Simulation summary

Formula & Case & Theory & Remark & Quadrupole coupling eQVzz/h of ²⁵Mg [MHz] & Net spin on the atom (in its Voronoi cell) [electrons] \\
\hline
rock-salt magnesium monoxide & Sc–H defect pair (Sc_Mg–H_i), charge +1, spin 1/2, about C3v symmetry, nucleus: Mg with 1 H at 1.88 Å and 6 O at 2.04 to 2.24 Å, 1.88 Å from the atom with the most spin, mean of 3 alike & PBEsol on HSE06 geometries & this charge is never the stable one & 0.48 & 0.000 \\